First-principles data

1. O3-type FeNaO2: r²SCAN+U electron DOS mass 8.24 m_e, minimum CB to CB+1 separation ΔE_min around the CBM 0.80 eV, lightest principal electron mass 1.58 m_e, vertical energy gap from the conduction band edge to the next band up 0.90 eV, hole density-of-states effective mass 6.55 m_e, smallest separation ΔE_min to the next band for near-edge hole states 0.00 eV
2. CaBi2Br2 (space group P-3m1): r²SCAN+rVV10 electron DOS mass 0.11 m_e, lightest principal electron mass 0.06 m_e, maximum directional electron effective mass 0.39 m_e, vertical energy gap from the conduction band edge to the next band up 1.52 eV, hole density-of-states effective mass 1.43 m_e, minimum eigenvalue of the hole effective-mass tensor 0.25 m_e
3. Cs2NiO2 (space group I4/mmm): r²SCAN+rVV10 electron DOS mass 18.86 m_e, lightest principal electron mass 31.79 m_e, vertical energy gap from the conduction band edge to the next band up 0.07 eV, hole density-of-states effective mass 9.22 m_e, minimum eigenvalue of the hole effective-mass tensor 4.44 m_e, splitting between the top two valence bands at the VBM 0.08 eV
4. BaGaOSb (space group Pmc21): DFT (r2SCAN) electron DOS mass 1.18 m_e, lightest principal electron mass 0.18 m_e, maximum directional electron effective mass 1.13 m_e, vertical energy gap from the conduction band edge to the next band up 0.01 eV, hole density-of-states effective mass 0.87 m_e, minimum eigenvalue of the hole effective-mass tensor 0.10 m_e
5. BrCuTe2 (space group P21/c): r²SCAN+rVV10 electron DOS mass 0.78 m_e, lightest principal electron mass 0.54 m_e, maximum directional electron effective mass 1.87 m_e, vertical energy gap from the conduction band edge to the next band up 0.63 eV, hole density-of-states effective mass 3.90 m_e, minimum eigenvalue of the hole effective-mass tensor 1.18 m_e
6. Bi2GeO5 (space group Cmc21): DFT (r2SCAN) electron DOS mass 0.62 m_e, lightest principal electron mass 0.41 m_e, maximum directional electron effective mass 1.57 m_e, vertical energy gap from the conduction band edge to the next band up 1.19 eV, hole density-of-states effective mass 2.77 m_e, minimum eigenvalue of the hole effective-mass tensor 0.89 m_e
7. Cd2ZnTeO6 (space group P21/c): r²SCAN+rVV10 electron DOS mass 0.23 m_e, lightest principal electron mass 0.23 m_e, maximum directional electron effective mass 0.24 m_e, vertical energy gap from the conduction band edge to the next band up 3.09 eV, hole density-of-states effective mass 5.17 m_e, minimum eigenvalue of the hole effective-mass tensor 2.60 m_e
8. HgS2Zn (space group Pmc21): r²SCAN+rVV10 electron DOS mass 0.12 m_e, lightest principal electron mass 0.12 m_e, maximum directional electron effective mass 0.14 m_e, vertical energy gap from the conduction band edge to the next band up 1.27 eV, hole density-of-states effective mass 0.87 m_e, minimum eigenvalue of the hole effective-mass tensor 0.32 m_e
9. YH2Se2Br (space group P21/m): DFT (r2SCAN) electron DOS mass 0.85 m_e, lightest principal electron mass 0.43 m_e, maximum directional electron effective mass 1.44 m_e, vertical energy gap from the conduction band edge to the next band up 0.80 eV, hole density-of-states effective mass 1.78 m_e, minimum eigenvalue of the hole effective-mass tensor 0.36 m_e
10. Cu3SeTe3V (space group R3m): DFT (r2SCAN) electron DOS mass 4.599 m_e, lightest principal electron mass 2.20 m_e, maximum directional electron effective mass 2.25 m_e, vertical energy gap from the conduction band edge to the next band up 0.26 eV, hole density-of-states effective mass 0.461 m_e, minimum eigenvalue of the hole effective-mass tensor 0.411 m_e
11. AgTaO3 (space group R-3c): r²SCAN+rVV10 electron DOS mass 1.744 m_e, lightest principal electron mass 0.46 m_e, maximum directional electron effective mass 0.51 m_e, vertical energy gap from the conduction band edge to the next band up 2.00 eV, hole density-of-states effective mass 7.754 m_e, minimum eigenvalue of the hole effective-mass tensor 2.251 m_e
12. Li4N6Si2Sr3 (space group C2/m): DFT (r2SCAN) electron DOS mass 1.34 m_e, lightest principal electron mass 0.33 m_e, maximum directional electron effective mass 3.50 m_e, vertical energy gap from the conduction band edge to the next band up 1.43 eV, hole density-of-states effective mass 2.29 m_e, minimum eigenvalue of the hole effective-mass tensor 0.58 m_e
13. Ca3NSb (space group Pm-3m): DFT (r2SCAN) electron DOS mass 0.53 m_e, lightest principal electron mass 0.29 m_e, maximum directional electron effective mass 0.29 m_e, vertical energy gap from the conduction band edge to the next band up 0.00 eV, hole density-of-states effective mass 0.61 m_e, minimum eigenvalue of the hole effective-mass tensor 0.32 m_e
14. chalcopyrite As2SiZn: r²SCAN+D4 electron DOS mass 0.62 m_e, minimum CB to CB+1 separation ΔE_min around the CBM 0.17 eV, lightest principal electron mass 0.30 m_e, maximum directional electron effective mass 0.53 m_e, vertical energy gap from the conduction band edge to the next band up 0.34 eV, hole density-of-states effective mass 0.40 m_e
15. Be2Br2I4Zn (space group Ibam): r²SCAN+rVV10 electron DOS mass 1.29 m_e, lightest principal electron mass 1.16 m_e, maximum directional electron effective mass 1.67 m_e, vertical energy gap from the conduction band edge to the next band up 0.61 eV, hole density-of-states effective mass 9.70 m_e, minimum eigenvalue of the hole effective-mass tensor 1.07 m_e
16. ReSeS (space group F-43m): r²SCAN+rVV10 electron DOS mass 0.97 m_e, lightest principal electron mass 0.46 m_e, maximum directional electron effective mass 0.46 m_e, vertical energy gap from the conduction band edge to the next band up 0.58 eV, hole density-of-states effective mass 1.23 m_e, minimum eigenvalue of the hole effective-mass tensor 0.61 m_e
17. BrGe2HO (space group Cm): r²SCAN+rVV10 electron DOS mass 0.29 m_e, lightest principal electron mass 0.05 m_e, maximum directional electron effective mass 19.99 m_e, vertical energy gap from the conduction band edge to the next band up 2.13 eV, hole density-of-states effective mass 0.46 m_e, minimum eigenvalue of the hole effective-mass tensor 0.07 m_e
18. ClOSc (space group Pmmn): r²SCAN+rVV10 electron DOS mass 4.35 m_e, lightest principal electron mass 0.86 m_e, vertical energy gap from the conduction band edge to the next band up 0.11 eV, hole density-of-states effective mass 3.66 m_e, minimum eigenvalue of the hole effective-mass tensor 1.45 m_e, highest hole effective mass in any crystal direction 6.85 m_e
19. alpha-TiNBr (space group Pmmn): r²SCAN+rVV10 electron DOS mass 1.27 m_e, lightest principal electron mass 0.23 m_e, vertical energy gap from the conduction band edge to the next band up 1.37 eV, hole density-of-states effective mass 1.16 m_e, minimum eigenvalue of the hole effective-mass tensor 0.21 m_e, splitting between the top two valence bands at the VBM 0.21 eV
20. Bi2IrRhZr2 (space group I-42d): r²SCAN+rVV10 electron DOS mass 0.31 m_e, lightest principal electron mass 0.36 m_e, maximum directional electron effective mass 0.37 m_e, vertical energy gap from the conduction band edge to the next band up 0.24 eV, hole density-of-states effective mass 1.66 m_e, minimum eigenvalue of the hole effective-mass tensor 0.55 m_e
21. ScSn2SbO8 (space group P2): DFT (r2SCAN) electron DOS mass 0.33 m_e, lightest principal electron mass 0.31 m_e, maximum directional electron effective mass 0.37 m_e, vertical energy gap from the conduction band edge to the next band up 2.81 eV, hole density-of-states effective mass 11.70 m_e, minimum eigenvalue of the hole effective-mass tensor 3.62 m_e
22. alpha-Hg2MoO4 (space group C2/c): r²SCAN+rVV10 electron DOS mass 2.57 m_e, lightest principal electron mass 0.26 m_e, maximum directional electron effective mass 3.47 m_e, vertical energy gap from the conduction band edge to the next band up 0.29 eV, hole density-of-states effective mass 1.07 m_e, minimum eigenvalue of the hole effective-mass tensor 0.40 m_e
23. O8Rb2V2Zr (space group P-3): DFT (r2SCAN) electron DOS mass 4.19 m_e, lightest principal electron mass 1.41 m_e, maximum directional electron effective mass 38.79 m_e, vertical energy gap from the conduction band edge to the next band up 0.00 eV, hole density-of-states effective mass 20.19 m_e, minimum eigenvalue of the hole effective-mass tensor 14.09 m_e
24. O4SnZn2 (space group Pbam): DFT (r2SCAN) electron DOS mass 0.216 m_e, lightest principal electron mass 0.212 m_e, maximum directional electron effective mass 0.232 m_e, vertical energy gap from the conduction band edge to the next band up 2.65 eV, hole density-of-states effective mass 9.411 m_e, minimum eigenvalue of the hole effective-mass tensor 3.96 m_e [lab value: O4SnZn2 (Fd-3m): electron mass = 0.23 m_e]
25. MoO4Sn (space group I41/a): DFT (r2SCAN) electron DOS mass 4.66 m_e, lightest principal electron mass 0.66 m_e, maximum directional electron effective mass 23.05 m_e, vertical energy gap from the conduction band edge to the next band up 0.62 eV, hole density-of-states effective mass 3.05 m_e, minimum eigenvalue of the hole effective-mass tensor 0.79 m_e
26. Cd7Cl2Se6 (space group Pm): r²SCAN+rVV10 electron DOS mass 0.17 m_e, lightest principal electron mass 0.16 m_e, maximum directional electron effective mass 0.19 m_e, vertical energy gap from the conduction band edge to the next band up 1.79 eV, hole density-of-states effective mass 2.54 m_e, minimum eigenvalue of the hole effective-mass tensor 0.32 m_e
27. AlGaGeO5 (space group Cc): DFT (r2SCAN) electron DOS mass 0.33 m_e, lightest principal electron mass 0.32 m_e, maximum directional electron effective mass 0.36 m_e, vertical energy gap from the conduction band edge to the next band up 2.75 eV, hole density-of-states effective mass 5.70 m_e, minimum eigenvalue of the hole effective-mass tensor 1.23 m_e
28. ClScTe (space group Cmcm): DFT (r2SCAN) electron DOS mass 1.64 m_e, lightest principal electron mass 0.54 m_e, maximum directional electron effective mass 2.36 m_e, vertical energy gap from the conduction band edge to the next band up 0.29 eV, hole density-of-states effective mass 0.61 m_e, minimum eigenvalue of the hole effective-mass tensor 0.17 m_e
29. BrITl2 (space group Cmcm): r²SCAN+rVV10 electron DOS mass 0.63 m_e, lightest principal electron mass 0.40 m_e, maximum directional electron effective mass 0.43 m_e, vertical energy gap from the conduction band edge to the next band up 0.46 eV, hole density-of-states effective mass 1.13 m_e, minimum eigenvalue of the hole effective-mass tensor 0.29 m_e
30. LuS3Y (space group Imm2): r²SCAN+rVV10 electron DOS mass 0.56 m_e, lightest principal electron mass 0.25 m_e, maximum directional electron effective mass 1.50 m_e, vertical energy gap from the conduction band edge to the next band up 1.82 eV, hole density-of-states effective mass 0.64 m_e, minimum eigenvalue of the hole effective-mass tensor 0.33 m_e
31. As2FeGa (space group I-42d): DFT (r2SCAN) electron DOS mass 1.36 m_e, lightest principal electron mass 0.86 m_e, maximum directional electron effective mass 6.35 m_e, vertical energy gap from the conduction band edge to the next band up 0.13 eV, hole density-of-states effective mass 1.89 m_e, minimum eigenvalue of the hole effective-mass tensor 0.56 m_e
32. Ag2BiI5 (space group I4/m): r²SCAN+rVV10 electron DOS mass 2.50 m_e, lightest principal electron mass 0.07 m_e, maximum directional electron effective mass 24.67 m_e, vertical energy gap from the conduction band edge to the next band up 1.99 eV, hole density-of-states effective mass 1.08 m_e, minimum eigenvalue of the hole effective-mass tensor 1.03 m_e